Calculated properties

According to r²SCAN, the (11-20) surface of hexagonal Gd2O2S (space group P-3m1) (3.8 Å film) has a total magnetic moment per atom of 2.80 Bohr magnetons per atom.
At the r²SCAN level, SrAu2AlSn (space group P4/nmm, tetragonal) (remark: doubtful: two programs disagree under PBEsol) shows a unit cell dimension c of 11.00 angstrom.
At the GGA-PBEsol level, SrPdAg4 (space group F-43m) (remark: doubtful: the average over energy may be far from the value at the Fermi level itself, and can even change the other way) shows a density of states within about 0.4 eV of the Fermi energy of 0.292 states/eV per atom.
At the GGA-PBEsol level, Co2Ni2Cu3 (space group Cm, monoclinic) shows a calculated electronic band gap of 0.00 eV.
According to r²SCAN, the (100) surface plane of HfRh2Al5 (space group I4/mmm, tetragonal) (10.1 Å thin film) has a calculated electronic band gap of 0.00 eV.
At the HSE level, CaMg2Al2N4 (space group Cm) shows a formation energy of -1.13 eV per atom.
At the GGA-PBEsol level, the (001) surface plane of Hf8Al (space group I4/mmm, tetragonal) (8.5 Å thin film) shows a vacuum work function of 4.01 eV.
According to r²SCAN, the (110) surface plane of LaYRuPd (space group F-43m, cubic) (4.9 Å thin film) has a vacuum work function of 2.98 eV.